Computed values

Compound  Case  Theory  Remark  Result
IrCl(CO)3 on the (111) surface of iridium precovered with 7.8 silicon atoms per nm²  1.03 nm² surface supercell  rev-vdW-DF2  a bond is so stretched that an adsorbate may be little more than its pieces; it may split as it lands  net Bader charge on the adsorbate -2.03 e; work function change on adsorption -0.04 eV; highest harmonic wavenumber of the adsorbate 2033 cm-1
RuCl4 on the (0001) surface of ruthenium precovered with 23.6 boron atoms per nm²  1.02 nm² surface supercell  rev-vdW-DF2  the surface itself rearranges; a bond is so stretched that an adsorbate may be little more than its pieces; an adsorbed state may be short-lived; the layer has a lower arrangement that the search missed; the search may have missed a lower arrangement of the layer  net Bader charge on the adsorbate -1.61 e; work function change on adsorption 0.35 eV; highest harmonic wavenumber of the adsorbate 387 cm-1
Zr(NMe2)4 adsorbed on Si(100)-(2×1), with one NH2 and one H on each dimer, and every NH2 on the same side of the row  molecular adsorption, coverage 0.85 nm⁻²  r2SCAN+rVV10  -  net Bader charge on the adsorbate 0.00 e; vacuum level shift on adsorption 0.23 eV
NbBr5 adsorbed on Si-terminated NbSi2(10-12) precovered with 9.8 H per nm²  1.53 nm² cell  rev-vdW-DF2  the surface itself rearranges; the layer rearranges into a higher form than its reference, and a lower one may exist; it may split as it lands  net Bader charge on the adsorbate -1.18 e; work function change on adsorption 0.57 eV; highest harmonic wavenumber of the adsorbate 217 cm-1
HCOOH(ads) on Rh(111) at a preadsorbed hfac coverage of 1.3 nm⁻²  1.57 nm² cell, hfac: hexafluoroacetylacetonate  rev-vdW-DF2  -  net Bader charge on the adsorbate 0.05 e; work function change on adsorption -0.33 eV; highest harmonic wavenumber of the adsorbate 3024 cm-1
acac adsorbed on Al/Ru-terminated RuAl(110)  acac: acetylacetonate  rev-vdW-DF2  -  net Bader charge on the adsorbate -1.65 e; work function change on adsorption (one adsorbate per 1.01 nm²) -0.55 eV; highest harmonic wavenumber of the adsorbate 3034 cm-1
Ni(iPr-dad)2 adsorbed on Ni/Si-terminated NiSi(111) precovered with 2.6 Si per nm²  1.54 nm² cell, iPr-dad: 1,4-diisopropyl-1,4-diazabutadiene  rev-vdW-DF2  -  net Bader charge on the adsorbate 0.27 e; work function change on adsorption -1.51 eV; highest harmonic wavenumber of the adsorbate 3083 cm-1